DFT results

## gas-phase reaction between SiH2Cl2 and SiCl2 yielding the insertion product SiH2ClSiCl3
r2SCAN-D4//ωB97X-D3(BJ) results
Δ_rH(298 K): -150.4 kJ mol⁻¹

## α-Al2O3 (space group R-3c), C on Al's site next to C on O's site, charge +3, atom: C with 2 O at 1.48 to 1.51 Å, 1 C at 1.49 Å and 1 Al at 2.16 Å, part of the defect
r2SCAN ΔSCF results
remark: such values missed their lab check; less sure, as charge may have moved towards the hole
C 1s XPS chemical shift vs. C on the Al site (q = +1): -3.53 eV
C 1s XPS shift due to final-state effects (referenced to carbon substituting for aluminum in the +1 charge state): -0.37 eV

## a free-standing (112) film of 8 cation layers cut from tetragonal (P42/nmc) HfO2, indexed on a 3.6 × 3.6 × 5.2 Å cell, with 1 NH3 taken up on each face per 36 Å² cell
r2SCAN+rVV10 results
remark: not checked against measurements; it may have no barrier to the lower form; only metastable
modulus of the in-plane polar displacement u_IP (cations relative to anions, slab centre): 0.021 Å
size of the out-of-plane polar shift between the cation and anion sublattices in the middle of the film: 0.006 Å

## gas-phase reaction Mg(SH)2 → Mg(SH) + SH
a collision-limit estimate on r2SCAN-D4//PBE0-D3(BJ) results
remark: not checked against measurements
log10 of the upper limit to the high-pressure-limit rate constant (s⁻¹) at 200 °C: -20.1
log10 of the upper limit to the high-pressure-limit rate constant (s⁻¹) at 300 °C: -13.6
log10 of the upper limit to the high-pressure-limit rate constant (s⁻¹) at 400 °C: -9.1

## Si–H bond scission in SiF3-H by F⁻(aq), explicit solvation by 3 further H2O, 1 mol dm⁻³ etchant, by an associative mechanism
ωB97M-V/SMD//B3LYP-D4 results
remark: this method missed its lab check
Δ‡G at 25 °C (greatest increase from the reactants or any preceding local minimum): 76.2 kJ mol⁻¹
log10 of the per-bond transition state theory rate in s⁻¹ at 25 °C in 1 M etchant: -0.6
log10 of the dilute-limit bimolecular TST rate constant per bond in M⁻¹ s⁻¹ at 25 °C: 5.5

## bare Si(100) in the p(2×2) buckled-dimer reconstruction, C atom (in C2H6Al; bonded to 3 H and Al; one of 2 alike) of reacted AlMe3 (split into C2H6Al (on Si) and CH3 (on Si)), surface coverage 0.85 nm⁻²
r2SCAN ΔSCF on r2SCAN+rVV10 geometries results
remark: not checked against measurements; other products may be lower
C 1s core-electron binding energy shift (ΔCEBE) relative to C attached to 3 H and Al in an isolated Al(CH3)3 molecule: -1.39 eV
C 1s core-electron binding-energy shift excluding final-state relaxation, relative to C coordinated by 3 H and Al in gas-phase AlMe₃: 0.32 eV
final-state (screening) part of the C 1s shift (relative to C bonded to 3 H and Al in gaseous AlMe3): -1.71 eV

## an O vacancy in amorphous In-Ga-Zn oxide (In:Ga:Zn = 1:3:6), 154-atom sample no. 4
HSE06 (relaxed in HSE06) + transition-state theory with r2SCAN prefactors results
remark: a learned potential made the glass; not checked against measurements; corrected for the glass's own relaxation
activation energy of diffusion for the defect in the +2 charge state, 100–400 °C: 1.15 eV
log10 of the Arrhenius prefactor of the diffusivity in cm²/s for charge +2 between 100 and 400 °C: -1.1

## indium gallium zinc oxide InGaZnO4 (space group P2/m), complex formed by a nitrogen atom occupying an oxygen lattice site and a fluorine atom occupying an oxygen lattice site, Ga and Zn ordered in rows, charge +1, spin 1/2, on the O site with 2 Ga and 2 Zn at a mean 2.03 Å and the O site with 3 In and 1 Zn at a mean 2.12 Å, about Cs symmetry, nucleus: Zn with 3 O at 1.94 to 2.15 Å, 1 N at 1.95 Å and 1 F at 2.20 Å, 1.95 Å from the atom with the most spin
HSE results
eQV_zz/h (⁶⁷Zn): 29.2 MHz
η_EFG: 0.56
integrated spin magnetization in the atom's Voronoi volume: 0.005 electrons
PAW-sphere s spin population of the atom: -0.007 electrons
spin-up minus spin-down p occupation in the atom's PAW sphere: -0.004 electrons
d-orbital spin population in the atom's PAW sphere: 0.012 electrons

## beta-Si3N4, iridium atom occupying a silicon lattice site, ground-state configuration in each charge state
r²SCAN results
remark: not checked against measurements
relaxation volume in charge state 0: 6.7 Å^3

## the gas-phase dissociative ionization e⁻ + GaCl(OEt) → Ga(OEt) + Cl⁺ + 2 e⁻
PBE0-D3(BJ)//ωB97X-D3(BJ) results
remark: not checked against measurements
thermochemical threshold E_th(0 K): 15.22 eV

## Mo(110) (clean surface), reaction CF3COOH → C2OF3* + O* + H* (in which further bonds part too), surface cell area 1.12 nm², p = 10 Pa
transition-state theory on rev-vdW-DF2//r2SCAN+rVV10 results
remark: this method missed its lab check on sticking probabilities; other bonds change too
log10(k_−1/s⁻¹) for the reverse step at 250 °C: -17.4

## Ta (space group Im-3m), silver diffusion via vacancies, on the Ta sublattice, in a pair with one Ta vacancy
RPBE on r2SCAN geometries results
remark: not checked against measurements
3D migration barrier: 0.97 eV
highest saddle-point energy for solute jumps, relative to the most stable solute–vacancy pair: 0.97 eV
binding energy of the solute–vacancy pair (positive values mean binding): 0.28 eV

## H⁻ production by DEA to gas-phase CH3Cl with CH2Cl as the neutral fragment
PBE0-D3(BJ)//ωB97X-D3(BJ) results
remark: not checked against measurements
thermochemical threshold E_th(0 K): 3.46 eV

## wurtzite ZnO with Li on 16.7% of the cation sites and In on 16.7% of the cation sites, stress-free, one quasi-random Zn32Li8In8O48 cell
GGA-PBEsol results
remark: not checked against measurements; the gap is narrow, which makes responses unsure
open-circuit LA velocity along c, v_L^D: 5.31 km s⁻¹

## aluminum nitride AlN, complex formed by an aluminum vacancy defect and an oxygen atom occupying a nitrogen lattice site, charge state -2, Cs symmetry
PBEsol at r2SCAN's lattice results
average distance between the defect O atom and 3 neighboring Al atoms: 1.823 Å

## amorphous SiO2 with an amorphous HfO2 overlayer, Hf atom (bonded to 6 O at 1.92 to 2.28 Å; 2.9 Å from the defect's centre; 0.4 Å into the amorphous HfO2 from the interface) at interstitial H (charge +1; 2.1 Å into the amorphous SiO2 from the interface) in a stack
HSE06 ΔSCF results
remark: atoms' shifts narrowly missed their lab check; one small model of the interface; the frozen core made Hf's shifts 21% too large in test molecules
Hf 4f BE shift vs. the same atom without the defect: 0.71 eV